Simulation summary

| formula | system | theory | remark | ⁶⁹Ga isotropic hyperfine coupling [MHz] | b(⁶⁹Ga) (axial hf term, A∥ = a + 2b) [MHz] |
|---|---|---|---|---|---|
| gallium nitride | Nᵢ–Al_Ga complex, charge +1, spin 1, about Cs symmetry, nucleus: Ga with 4 N at 1.90 to 1.96 Å, 1.96 Å from the atom with the most spin, mean of 2 alike | PBEsol on HSE06 geometries | the isotropic part lacks core polarization | 52.9 | 11.8 |